Calculated properties

Crystal & System & Theory & Remark & Result \\
\hline
titanium-doped HfO$_2$ in the polar Pca2_1 phase, Ti on 12.5% of cation sites & (001) epitaxial film, biaxial strain of +2%, alloy modelled by one Hf$_{28}$Ti$_4$O$_{64}$ SQS, spatially uniform switching by oxygen transit through the metal planes, via Pbcm & HSE06 on r2SCAN+rVV10 geometries & - & computed bandgap (at the transition state) 4.36 eV \\
AlN in the NaCl (B1) structure containing 12.5% lithium and 12.5% phosphorus on the metal sites & fully relaxed, single Al$_{36}$Li$_6$P$_6$N$_{48}$ SQS & HSE06 on r2SCAN+rVV10 geometries & this method missed its lab check & computed bandgap (counting any defect levels) 3.13 eV \\
wurtzite GaN with 8.33% Ca and 8.33% Si on the cation sublattice & (0001) film, in-plane biaxial strain +2%, a single quasi-random Ga$_{40}$Ca$_4$Si$_4$N$_{48}$ configuration, best (lowest) unconstrained path found for reversing P in 48 f.u. & HSE06 on r2SCAN+rVV10 geometries & - & computed bandgap (at the transition state) 2.76 eV \\
parallel-aligned GaSe homobilayer with AbbA-BccB stacking order & with +2% biaxial strain applied, stacking notation starts at the bottom, capitals mark anions & LDA & not checked against measurements & computed bandgap 1.11 eV \\
Ge,Sn-codoped polar orthorhombic ZrO$_2$ (Pca2₁) with 6.25% Ge and 6.25% Sn on the cation sites & fully relaxed, single Zr$_{28}$Ge$_2$Sn$_2$O$_{64}$ SQS & HSE06 on r2SCAN+rVV10 geometries & not checked against measurements & computed bandgap (counting any defect levels) 5.45 eV \\
Al$_{0.75}$Sc$_{0.25}$N in the NaCl (B1) structure containing 8.33% calcium and 8.33% titanium on the metal sites & fully relaxed, single Al$_{28}$Sc$_{12}$Ti$_4$Ca$_4$N$_{48}$ SQS & GGA-PBEsol & the same calculation in HSE06 missed its lab check & computed bandgap (counting any defect levels) 0.18 eV \\
HfO$_2$ in the monoclinic P21/c structure, Ca content 3.12% of cation sites, oxygen-vacancy content 1.56% compensating and 3.12% uncompensated, per oxygen site & fully relaxed, single Hf$_{31}$CaO$_{61}$ SQS & HSE06 & not checked against measurements; only r2SCAN+rVV10 found the lowest electronic state & computed bandgap (counting any defect levels) 1.11 eV \\
polar Pca2₁ phase of Hf$_{0.5}$Zr$_{0.5}$O$_2$ with 6.25 cat.% Sc and H on 3.12% of anion sites & stress-free, one Hf$_{15}$Zr$_{15}$Sc$_2$O$_{62}$H$_2$ SQS, most favourable unconstrained ferroelectric reversal path identified in a cell of 32 f.u. & HSE06 on r2SCAN+rVV10 geometries & - & computed bandgap (at the transition state) 5.51 eV \\
polar Pca2₁ phase of ZrO$_2$ with 6.25 cat.% Sc and H on 3.12% of anion sites & fully relaxed, single Zr$_{30}$Sc$_2$O$_{62}$H$_2$ SQS & HSE06 & not checked against measurements & computed bandgap (counting any defect levels) 5.42 eV \\
Zr-doped rocksalt Zn$_{0.67}$Mg$_{0.33}$O with Zr on 2.08% of cation sites and charge-compensating cation vacancies on 2.08% & fully relaxed, single Zn$_{30}$Mg$_{16}$ZrO$_{48}$ SQS & HSE06 on r2SCAN+rVV10 geometries & this method missed its lab check & computed bandgap (counting any defect levels) 3.62 eV \\
wurtzite ZnO with 4.17% Li and 4.17% B on the cation sublattice & fully relaxed, one Zn$_{44}$Li$_2$B$_2$O$_{48}$ SQS, uniform switching through the layered hexagonal (P6_3/mmc) structure & HSE06 on r2SCAN+rVV10 geometries & - & computed bandgap (at the transition state) 2.72 eV \\
α-PbO$_2$-type TiO$_2$ with 2 La and 1 W both substituting for Ti per 16 formula units & lowest-energy configuration found, zero stress, space group P1 & HSE06 on r2SCAN+rVV10 geometries & not checked against measurements; the α-PbO2-type cell is partly reconstructed; the α-PbO2-type cell's phonons weren't tested & computed bandgap 4.01 eV \\
w-AlN:Dy with Dy at 25% of cation sites & fully relaxed, one Al$_{36}$Dy$_{12}$N$_{48}$ SQS, uniform switching through the layered hexagonal (P6_3/mmc) structure & HSE06 on r2SCAN+rVV10 geometries & 4f levels left out & computed bandgap (at the transition state) 2.59 eV \\
wurtzite GaN with 12.5% Li and 25% Ti on the cation sublattice & fully relaxed, one Ga$_{30}$Ti$_{12}$Li$_6$N$_{48}$ SQS, uniform switching through the layered hexagonal (P6_3/mmc) structure & HSE06 on r2SCAN+rVV10 geometries & - & computed bandgap (at the transition state) 2.29 eV \\
antipolar orthorhombic (Pbca) ZrO2 with Ho on 18.8% of the cation sites and compensating vacancies on 4.69% of the O sites & stress-free, one quasi-random Zr26Ho6O61 cell & HSE06 on r2SCAN+rVV10 geometries & not checked against measurements; the antipolar phase is strongly distorted; a more distorted form of the stress-free antipolar phase is lower; 4f levels left out & computed bandgap (counting any defect levels) 5.00 eV \\
Y-substituted polar orthorhombic HfO$_2$ with Y on 12.5% of cation sites and 3.12% of the O sites vacant to compensate it & film orientation (001), +2% biaxial strain, Hf$_{28}$Y$_4$O$_{62}$ simulation cell, one quasi-random structure & HSE06 on r2SCAN+rVV10 geometries & not checked against measurements & computed bandgap (counting any defect levels) 5.37 eV \\
wurtzite Al$_{0.75}$Sc$_{0.25}$N with 4.17% Mg and 4.17% Zr on the cation sublattice & stress-free, one Al$_{32}$Sc$_{12}$Zr$_2$Mg$_2$N$_{48}$ SQS, most favourable unconstrained ferroelectric reversal path identified in a cell of 48 f.u. & HSE06 on r2SCAN+rVV10 geometries & - & computed bandgap (at the transition state) 3.95 eV \\
polar orthorhombic (Pca21) ZrO2 with N on 3.12% of the anion sites and F on 3.12% of the anion sites & stress-free, Zr32O60N2F2 cell, uniform polarization reversal with the polar and spacer layers swapping roles & HSE06 on r2SCAN+rVV10 geometries & - & computed bandgap (at the transition state) 4.91 eV \\
wurtzite Al0.67Sc0.33N with Ca on 4.17% of the cation sites and Ti on 4.17% of the cation sites & stress-free, one quasi-random Al28Sc16Ti2Ca2N48 cell & HSE06 on r2SCAN+rVV10 geometries & this method missed its lab check & computed bandgap (counting any defect levels) 3.71 eV \\
perovskite (SrTiO$_3$)_8 containing 1 Sr-site Bi and 1 Ti-site Sc & one quasi-random cell, stress-free, space group R3 & DD-PBE0 on r2SCAN+rVV10 geometries & not checked against measurements & computed bandgap 3.96 eV \\